Calculated properties

| Formula | Space group | System | Functional | Mean outward relaxation of the nearest neighbours around the defect [Å] | Maximum host-atom displacement [Å] |
|---|---|---|---|---|---|
| MgLaGa2Al | I-4m2, #119 | Va_Mg^0 center, 25 atoms/cell | r2SCAN | -0.320 | 0.324 |